Li3CoO3 (P1) / HSE06 / calculated least direct gap 4.22 eV
Li5Ga2Al3O10 (R3m) / HSE06 / calculated least direct gap 6.69 eV
RbK5S3 (Imm2) / HSE06 / calculated least direct gap 3.24 eV
K2Au2SnS4 (Fddd) / HSE06 / calculated least direct gap 3.05 eV